First-principles data

DFT (PBEsol) predicts that Cd4HgTe5 (Imm2) has a lowest optical phonon at the zone centre (negative if imaginary) of 21.83 cm⁻¹. SevenNet-0 (machine-learned potential) predicts that the yttrium tantalum oxide YTaO4 (P21) has a lowest optical phonon at the zone centre (negative if imaginary) of 90.98 cm⁻¹. DFT (PBE) predicts that the hafnium tungsten titanium carbide Hf2WTiC4 (C2/m) has a lowest optical phonon at the zone centre (negative if imaginary) of 113.7 cm⁻¹. PET-OMat-S (machine-learned potential) predicts that intermetallic CoPt2Ni (Pmmm) has a lowest optical phonon at the zone centre (negative if imaginary) of 81.19 cm⁻¹. PET-OMat-S (machine-learned potential) predicts that the lithium indium telluride LiInTe2 (P3m1) has a lowest optical phonon at the zone centre (negative if imaginary) of 27.72 cm⁻¹. SevenNet-l3i5 (machine-learned potential) predicts that Pb2ZrTiO6 (Amm2) has a lowest optical phonon at the zone centre (negative if imaginary) of 21.27 cm⁻¹. Stillinger-Weber (force field) gives ordered Hg0.8Zn0.2Se (R3m) a lowest optical phonon at the zone centre (negative if imaginary) of 25.00 cm⁻¹. PET-OMAD-S (machine-learned potential) predicts that ordered In0.2Ga0.4Al0.4P (Imm2) has a lowest optical phonon at the zone centre (negative if imaginary) of 59.12 cm⁻¹. DFT (PBEsol) gives the zinc tin oxide ZnSnO3 (C2/m) a lowest optical phonon at the zone centre (negative if imaginary) of 72.08 cm⁻¹. PET-OMat-S (machine-learned potential) gives intermetallic Pd5Cu2 (C2/m) a lowest optical phonon at the zone centre (negative if imaginary) of 84.81 cm⁻¹. MACE-MPA-0 (machine-learned potential) predicts that intermetallic PtNiAl2 (P21) has a lowest optical phonon at the zone centre (negative if imaginary) of 96.04 cm⁻¹. PET-OMat-S+D3(BJ) (machine-learned potential) predicts that PbSiN2 (P3m1) has a lowest optical phonon at the zone centre (negative if imaginary) of 121.3 cm⁻¹. DFT (PBE) gives ZnSiN2 (R3m) a lowest optical phonon at the zone centre (negative if imaginary) of 165.6 cm⁻¹. PBE+D3(BJ) predicts that ordered InTe0.5Se0.5 (R3m) has a lowest optical phonon at the zone centre (negative if imaginary) of 34.34 cm⁻¹. MACE-MPA-0 (machine-learned potential) predicts that the lanthanum lutetium oxide LaLuO3 (P3m1) has a lowest optical phonon at the zone centre (negative if imaginary) of 81.33 cm⁻¹. SevenNet-0+D3(BJ) (machine-learned potential) predicts that SiCO4 (C2221) has a lowest optical phonon at the zone centre (negative if imaginary) of 94.06 cm⁻¹. PBE+D3(BJ) gives CdZnBr4 (C2/m) a lowest optical phonon at the zone centre (negative if imaginary) of 52.37 cm⁻¹. PET-OMat-S (machine-learned potential) predicts that intermetallic Hf4PtCd (C2/m) has a lowest optical phonon at the zone centre (negative if imaginary) of 23.41 cm⁻¹. PET-OMat-S (machine-learned potential) gives ordered Hf0.5Zr0.5Si (Pmc21) a lowest optical phonon at the zone centre (negative if imaginary) of 113.5 cm⁻¹. PET-OMat-S (machine-learned potential) gives the niobium tungsten carbide NbW3C4 (Imm2) a lowest optical phonon at the zone centre (negative if imaginary) of 165.0 cm⁻¹. MACE-MPA-0 (machine-learned potential) predicts that intermetallic MoPb2 (P6422) has a lowest optical phonon at the zone centre (negative if imaginary) of 41.12 cm⁻¹. PET-MAD-S 1.6 (machine-learned potential) gives the tungsten iridium oxide WIrO4 (Cmmm) a lowest optical phonon at the zone centre (negative if imaginary) of 104.4 cm⁻¹. MACE-MPA-0 (machine-learned potential) predicts that the cadmium aluminum hafnium oxide CdAl2HfO6 (P-3m1) has a lowest optical phonon at the zone centre (negative if imaginary) of 76.62 cm⁻¹. PET-OMAD-S (machine-learned potential) predicts that In2CS (R3m) has a lowest optical phonon at the zone centre (negative if imaginary) of 65.51 cm⁻¹. PET-MAD-S 1.6 (machine-learned potential) predicts that intermetallic Ta2CuAl (Pmmm) has a lowest optical phonon at the zone centre (negative if imaginary) of 61.05 cm⁻¹. PET-OMat-S (machine-learned potential) gives CuZnSSe (P3m1) a lowest optical phonon at the zone centre (negative if imaginary) of 61.65 cm⁻¹. PET-OMat-S (machine-learned potential) gives ordered Hf0.75Zr0.25N (C2/m) a lowest optical phonon at the zone centre (negative if imaginary) of 114.2 cm⁻¹. PET-MAD-S 1.6 (machine-learned potential) predicts that ordered W0.5Mo0.5Si2 (Cmme) has a lowest optical phonon at the zone centre (negative if imaginary) of 132.6 cm⁻¹. DFT (PBEsol) predicts that ordered In0.4Ga0.6As (Cm) has a lowest optical phonon at the zone centre (negative if imaginary) of 47.80 cm⁻¹. SevenNet-0 (machine-learned potential) predicts that intermetallic FeCoNi (I4mm) (remark: doubtful: it relaxed to a cell whose proportions differ from the given one's by over 8%) has a lowest optical phonon at the zone centre (negative if imaginary) of 128.0 cm⁻¹. PBE+D3(BJ) predicts that ordered In0.5Ga0.5Se (R3m) has a lowest optical phonon at the zone centre (negative if imaginary) of 46.31 cm⁻¹. DFT (PBE) gives the scandium aluminum oxide ScAlO3 (R3c) a lowest optical phonon at the zone centre (negative if imaginary) of 227.7 cm⁻¹.